First-principles data

Task: estimate the DFT (r2SCAN) result for MgSc6Te2 [P-62m, hexagonal].
Answer: worst-axis ρ0λ 50.7 ×10⁻¹⁶ Ω m² and current spin polarization 9 %

Q: What does DFT (r2SCAN) give for GeMg4Sn [R-3m, rhombohedral]?
A: The mean atoms-in-molecules (AIM) basin volume for Mg is 7.7 Å³, the mean atoms-in-molecules (AIM) basin volume for Sn is 58.1 Å³ and the mean atoms-in-molecules (AIM) basin volume for Ge is 52.7 Å³.

Q: What does DFT (r2SCAN) give for LiSe2Y [R-3m, rhombohedral]?
A: The elastic constant C11 is 100 GPa, the elastic constant C12 is 27.2 GPa, the elastic constant C13 is 20.1 GPa, the elastic constant C33 is 69.0 GPa, the elastic constant C44 is 18.9 GPa and the elastic constant C14 is -3.5 GPa.

Q: What does DFT (r2SCAN) give for Au3Ga4RhSr2 [P-4m2, tetragonal]?
A: The L* (CIELAB colour) is 84, the CIE a* is 2, the b* is 6 and the CIELAB chroma C* is 6.

Q: What does r²SCAN+U give for Bi2FeO6Ti [P21/c, monoclinic]?
A: The E_form is -1.96 eV/atom.

Q: What does DFT (r2SCAN) give for AgAlHg2S4 [I-42m, tetragonal]?
A: The in-plane (ab) hole effective mass is 1.5 m_e and the c-axis hole effective mass is 2.8 m_e.

Q: What does DFT (r2SCAN) give for BaS16V12 [Cm, monoclinic]?
A: The Weiss constant θ is -707 K.

Task: estimate the DFT (r2SCAN) result for tavorite FLiMgO4S.
Answer: B0 64 GPa

Q: What does DFT (r2SCAN) give for Ag2Zn5 [C2/m, monoclinic]?
A: The avg. Bader charge (Ag) is -0.36 e and the avg. Bader charge (Zn) is 0.14 e.

Task: estimate the r²SCAN+rVV10 result for YB [R-3m].
Answer: hyperbolic spectral bandwidth Δ(ħω) 0.00 eV and mean imaginary part of the interband dielectric function from 800 to 2500 nm 18

Q: What does r²SCAN+U give for Cu2O15V6 [P-1, triclinic]?
A: The avg. Bader charge (Cu) is 1.01 e, the avg. Bader charge (V) is 2.27 e and the avg. Bader charge (O) is -1.04 e.

Q: What does DFT (r2SCAN) give for SrGa2As2 [P63/mmc]?
A: The nearest-neighbour Ga–Ga distance is 2.45 angstrom, the distance between the nearest gallium and arsenic atoms is 2.54 angstrom and the distance between the nearest strontium and arsenic atoms is 3.13 angstrom.

Task: estimate the DFT (r2SCAN) result for Ba5Ca2Nb3O15 [I4/m, tetragonal].
Answer: main component Vzz of the EFG tensor at Ca 1.23 ×10²¹ V/m², asymmetry parameter of the electric field gradient at Ca 0.26, Ca quadrupolar coupling magnitude 1.21 MHz and highest nuclear quadrupole resonance frequency of calcium 0.258 MHz

Task: estimate the DFT (r2SCAN) result for Ba3(BO3)2 [Pnnm].
Answer: cell volume per atom 17.1 A^3/atom

Task: estimate the DFT (r2SCAN) result for Sc3AsS2 [P-3m1].
Answer: shear modulus of elasticity 60.9 GPa, tensile modulus 152 GPa, negative ratio of transverse to axial strain 0.25, density 4.07 g/cm3, incompressibility K 99.3 GPa and A^U 0.80

Q: What does DFT (r2SCAN) give for Au3In4SnSr2 [P-4m2, tetragonal]?
A: The n(Sn 5s) per atom summed over filled states is 1.4, the centre of gravity of the occupied Sn 5s states with respect to the Fermi energy is -7.49 eV, the n(Sn 5p) per atom summed over filled states is 2.8 and the centre of gravity of the occupied Sn 5p states with respect to the Fermi energy is -3.31 eV.

Q: What does r²SCAN+rVV10 give for La4N2Se3 [C2/c, monoclinic]?
A: The avg. Bader charge (La) is 1.84 e, the avg. Bader charge (N) is -1.70 e and the avg. Bader charge (Se) is -1.32 e.

Task: estimate the r²SCAN+rVV10 result for CoIn2LaTe [P4/mmm, tetragonal].
Answer: Te 5p partial density of states at the Fermi level per eV per Te atom 0.083

Q: What does DFT (r2SCAN) give for D019 Co3Ti?
A: The avg. Bader charge (Ti) is 1.38 e and the avg. Bader charge (Co) is -0.46 e.

Task: estimate the r²SCAN+U+rVV10 result for Mn(HF2)F3 [C2/c].
Answer: Mn magnetic moment 2.39 μ_B

Task: estimate the DFT (r2SCAN) result for Co2InLa2 [Immm, orthorhombic].
Answer: largest local spin moment inside an integration sphere 1.49 μ_B

Task: estimate the r²SCAN+rVV10 result for Bi2SbSe3Y6 [C2/m, monoclinic].
Answer: mean imaginary part of the interband dielectric function from 800 to 2500 nm 8.2

Q: What does DFT (r2SCAN) give for Ge3La2PRu4 [P4mm, tetragonal]?
A: The ε″ (interband, 0.5 eV) is 27, the ε″ (interband, 0.75 eV) is 27, the ε″ (interband, 1 eV) is 20, the ε″ (interband, 1.25 eV) is 14, the ε″ (interband, 1.5 eV) is 14 and the ε″ (interband, 2 eV) is 15.

Q: What does r²SCAN+rVV10 give for AgIn4GaSe8 [P-42m]?
A: The splitting of the top two valence bands is 0.00 eV.